DFT results

## TaRuCo in P6₃/mmc, at a pressure of 9 GPa
r2SCAN meta-GGA results
change in volume: -2.980 %

## B₇N₅P₂ in I4̄m2, at a pressure of 10 GPa
r2SCAN meta-GGA results
change in volume: -3.203 %

## Mg₃Hg₂Te₅ in R3m, at a pressure of 1 GPa
HSE06 hybrid DFT results
change in volume: -2.441 %

## MgZn2F6 in P-31m, at 4 GPa
r2SCAN meta-GGA results
change in volume: -3.487 %